According to BEEF-vdW, the (001) facet of AuSn3Sb in P21/c, No. 14 (slab thickness = 5.9 Å) has a workfunction of 4.28 eV.

At the r2SCAN level, a (100) surface slab of Sc4TiAs5 (roughly 8 Å in thickness, corresponding to a {310} face of the cubic parent) shows a workfunction of 4.04 eV.

At the r2SCAN level, Zr4Co3NiGe4 in I-42m, No. 121 (remark: doubtful: it includes the strain energy of another functional's geometry) shows a ΔH_mix relative to ZrCoGe (P4/nmm) and ZrNiGe (P4/nmm) of -9.051 meV atom⁻¹.

According to LDA+U, ZnGa2S2Se2 in P1, No. 1 has a hole conductivity effective mass (directional harmonic mean) of 0.345 m₀.

According to HSE06, the neutral B interstitial (B_i) in Hf5TiC6 in P-3m1, No. 164 (periodic cell with 36 atoms) has a density of states within about 0.4 eV of the Fermi energy of 0.153 states/eV per atom.

At the r²SCAN-L level, Re replacing Ta (Re_Ta) in L12 TaRh3 in Pm-3m, No. 221 (1 out of 8) shows a density of states within about 0.4 eV of the Fermi energy of 0.631 states/eV per atom.

According to PBEsol, CaHfN2 in R-3m, No. 166 has a V/N of 12.8 A^3/atom.

At the r²SCAN+SOC level, a neutral Y vacancy (V_Y) in LaYAgZn in P4mm, No. 99 (periodic cell with 32 atoms) shows a density of states within about 0.4 eV of the Fermi energy of 0.839 states/eV per atom.

According to rVV10, Pt replacing Hg (Pt_Hg) in cinnabar-type HgSe (1 out of 12) has a ΔE_sub of 0.65 eV.

At the r2SCAN level, Ti replacing Pt (Ti_Pt) in L11 PtCu in R-3m, No. 166 (1 out of 16) shows a unit-cell parameter a of 2.723 Å, a c-axis lattice parameter of 12.72 Å, a ⟨d⟩ from the doped site to its 12 NNs of 2.661 Å and a relative variation of the volume per atom of 0.057 %.

According to HSE06, Li2BaP2 in Fmmm has a computed band-gap energy of 0.79 eV.

According to LDA, a neutral P vacancy (V_P) (site 2 of 4) in InAl4P4As in Imm2, No. 44 (pure-element reservoirs, 30-atom supercell) (remark: doubtful: it includes the strain energy of another functional's geometry) has an E_form of 4.35 eV.

At the r2SCAN level, the neutral K self-interstitial (K_i) in RbK2LaBr6 in R3, No. 146 (periodic cell with 40 atoms) shows a largest displacement magnitude among host-lattice atoms of 0.653 Å.

According to r2SCAN, the (110) facet of Hf2RhZn in P4/mmm, No. 123 (slab thickness = 4.6 Å) has a ⟨d_NN⟩ of 2.668 Å, a film thickness measured between the outermost atomic centers of 2.584 Å and a shortest interatomic contact of 2.601 Å.

At the PET-MAD-S 1.6 (machine-learned potential) level, Sc10TaGe5 in Amm2, No. 38 (middle dopant–dopant configuration) shows a pair interaction energy (negative = attractive) of 0.410 eV.

At the r²SCAN+rVV10 level, MgSc3In2 in P4/mmm, No. 123 shows a density of states within about 0.2 eV of the Fermi energy of 0.676 states/eV per atom.

According to PBEsol, the (100) facet of NaCoNi2O6 in C2/m, No. 12 (slab thickness = 9.3 Å) has an E_vac − E_CBM of 6.25 eV.

At the SevenNet-0 (machine-learned potential) level, Ta5W6Mo in Immm, No. 71 shows a lowest zone-center optical phonon frequency (negative if imaginary) of 48.95 cm-1.

At the SG4 level, I replacing Se (I_Se) (site 2 of 4) in NbW3Se8 in Pmm2, No. 25 (1 out of 16) (remark: doubtful: it includes the strain energy of another functional's geometry) shows a ΔE_sub of 1.12 eV.

According to HSE06, Sn3PtS3Se5 in P3m1, No. 156 has a computed widest band gap in the vicinity of the Fermi level of 0.889 eV and a computed energy separation between the highest filled and lowest empty states of 0.889 eV.

At the HISS level, the (110) facet of NbRhAu in I4mm, No. 107 (slab thickness = 11.9 Å) shows a density of states within about 0.2 eV of the Fermi energy of 0.454 states/eV per atom.

At the SevenNet-l3i5 (machine-learned potential) level, Sr8Ir4CoPt3 in R3m, No. 160 shows a B_0 of 17 GPa.

At the MACE-MPA-0 (machine-learned potential) level, the (010) facet of Sr2GaSbP in P21/m, No. 11 (slab thickness = 4.4 Å) shows a surface energy σ of 0.56 J/m^2.

At the r²SCAN+D3(BJ)-ATM level, the (010) facet of SrCa5S6 in C2/m, No. 12 (slab thickness = 18.1 Å) shows an E_vac − E_CBM of 2.37 eV.

According to HSE06, the (10-10) facet of Au3Cu2Zn3 in P-62m, No. 189 (slab thickness = 6.0 Å) (remark: doubtful: it includes the strain energy of another functional's geometry) has a surface energy σ of 0.98 J/m^2.

At the Stillinger-Weber (force field) level, the (11-20) facet of CdZn2STe2 in P3m1, No. 156 (slab thickness = 8.5 Å) shows a surface energy σ of 0.77 J/m^2.

At the r²SCAN+rVV10 level, a neutral Y-on-Ga antisite (8-fold site) in YRh4NiGa2 in P4/mmm (32-atom cell, from the pure elements) (remark: doubtful: it includes the strain energy of another functional's geometry) shows an E_form of 1.01 eV.

According to LAK, the (10-10) facet of CsMgBr3 in P63/mmc, No. 194 (slab thickness = 13.1 Å) has an ionization potential of 6.15 eV.

At the LDA level, Ga replacing Al (Ga_Al) in D0c Pt3Al (1 out of 8) (remark: doubtful: it includes the strain energy of another functional's geometry) shows a ΔE_sub of 1.04 eV.

At the r²SCAN+SOC level, Ca4AgPd3Zn2 in C2, No. 5 (remark: doubtful: it includes the strain energy of another functional's geometry) shows a ΔH_mix relative to Ca2Pd2Zn (Immm) and Ca2Ag2Zn (Immm) of 2.737 meV atom⁻¹.

At the r2SCAN level, the (110) facet of ZrCoNiZn in F-43m, No. 216 (slab thickness = 6.3 Å) shows a computed band-gap energy of 0.00 eV.

At the r2SCAN level, Mo replacing vanadium (Mo_V) in Ta2NbVN4 in P-6m2, No. 187 (1 out of 4) shows a computed energy separation between the highest filled and lowest empty states of 0.000 eV.